Calculated properties

## FeRh7 (space group P4_332, No. 212)
DFT (r2SCAN) results
compression modulus: 262 GPa

## LaPt2Al2 (space group P4/nmm, No. 129), (201)-oriented surface
DFT (r2SCAN) results
WF: 3.64 eV